In5Se5Cl in P21/m by r2SCAN+rVV10 -> electron band mass 0.46 m₀
MgAl2B28 in Cm by r²SCAN -> electron band mass 0.80 m₀
orthorhombic Cs1 F3 Tl2 in Pmc2_1 by r2SCAN+rVV10 -> electron band mass 0.53 m₀
monoclinic Fr2 O7 Pu2 in C2/m by r²SCAN -> electron band mass 9.40 m₀
RbCaPO4 in P21/m by r²SCAN -> electron band mass 0.51 m₀
tetragonal inverse spinel magnesium orthostannate by r²SCAN -> electron band mass 0.35 m₀
tetragonal Cm2PoO2 in I4/mmm by r²SCAN -> electron band mass 2.60 m₀
Sr5H(PO4)3 in P63/m by r²SCAN -> electron band mass 1.80 m₀
triclinic C7H7NO6Sr in P-1 by r2SCAN+rVV10 -> electron band mass 6.20 m₀
rhombohedral H2 I1 Sm1 in R-3m by r2SCAN+rVV10 -> electron band mass 1.00 m₀
monoclinic Li2SO4·H2O in P2_1 by r²SCAN -> electron band mass 0.62 m₀
monoclinic CDP (CsH2PO4) in P2_1/c by r²SCAN -> electron band mass 0.48 m₀
apatite-type Ba2La3Si3O12F by r²SCAN -> electron band mass 37.00 m₀
orthorhombic Ba11 P10 in Immm by r2SCAN+rVV10 -> electron band mass 1.10 m₀
orthorhombic B1 Pr1 S3 in Pna2_1 by r²SCAN -> electron band mass 2.80 m₀
Rb5OIBr2 in Immm by r2SCAN+rVV10 -> electron band mass 0.39 m₀
rhombohedral Br6 Np1 Sr1 in R-3 by r2SCAN+rVV10 -> electron band mass 14.00 m₀
triclinic Al2 Fe1 O6 Sn1 in P1 by r2SCAN+U -> electron band mass 0.40 m₀
monoclinic C8H20AuClN4O2 in C2/c by r2SCAN+rVV10 -> electron band mass 1.80 m₀
Ba4HfRu3O12 in R-3m by r²SCAN -> electron band mass 4.50 m₀
gamma-indium sulphide in P-3m1 by r2SCAN+rVV10 -> electron band mass 0.32 m₀
tetragonal Te4 V1 in P4/mcc by r2SCAN+rVV10 -> electron band mass 0.47 m₀
monoclinic Cu2 Nd4 O7 in C2/m by r²SCAN -> electron band mass 0.48 m₀
cubic potassium tantalum oxide by r²SCAN -> electron band mass 0.46 m₀ [measured: electron mass = 0.8 m_e (perovskite, density-of-states, Seebeck coefficient)]
Cd(BF4)I in C2/m by r2SCAN+rVV10 -> electron band mass 0.59 m₀
trigonal Eu3 Mg1 O9 Ta2 in P-3m1 by r²SCAN -> electron band mass 0.59 m₀
tetragonal Ba1 O10 in P4/mmm by r2SCAN+rVV10 -> electron band mass 6.20 m₀
monoclinic C2H4AgN5O5 in Cc by r2SCAN+rVV10 -> electron band mass 15.00 m₀
RbMg4Bi2Sb in P4/mmm by r2SCAN+rVV10 -> electron band mass 0.38 m₀
monoclinic C13H10CuN2O4 in P2_1 by r2SCAN+rVV10 -> electron band mass 11.00 m₀
tetragonal Cs4 Hf1 S4 in I-42m by r2SCAN+rVV10 -> electron band mass 0.92 m₀
trigonal Bi2 Cl6 F3 Rb3 in P-3m1 by r2SCAN+rVV10 -> electron band mass 0.70 m₀